First-principles data

crystal  case  theory  remark  result
free-standing Hf0.5Zr0.5O2 slab (parent phase: monoclinic P21/c, orientation: (010), cation layers: 6)  alternating planes of hafnium and zirconium, subjected to a biaxial strain of +1.5%, pristine surfaces  HSE06 on r²SCAN+rVV10 geometries  this method missed its lab check; the k-mesh can miss a band edge  ionization energy (IE) from the bulk VBM to the mean vacuum level of the two faces 8.84 eV
free-standing ZrO2 slab (parent phase: monoclinic P21/c, orientation: (-101), cation layers: 8)  surface peroxide formed by adding 3 O to each face of the 35 Å² cell  one-shot HSE06 on r²SCAN+rVV10 orbitals and geometries  not checked against measurements; the k-mesh can miss a band edge  mean ionization potential (IP) of the top and bottom surfaces 8.23 eV; mean electron affinity of the two faces 3.70 eV; computed bandgap energy (counting any surface states) 4.54 eV